Calculated properties

Compound & Case & Method & Remark & N-Ti bond length (min) [angstrom] & Length of the longest nitrogen–titanium bond [angstrom] & r(N_surf–Co_ads) [angstrom] \\
\hline
clean TiN(100) & surface N atom (bonded to 5 Ti, and to Co of the adsorbate; 0.1 Å below the adsorbate-free surface's top heavy atom) beside intact adsorbed CoCp(CO)2, adsorbed at a surface density of 0.86 × 10¹⁴ per cm² & r²SCAN+rVV10 & partly dissociated, with a bond stretched by over 18% & 2.07 & 2.18 & 1.93 \\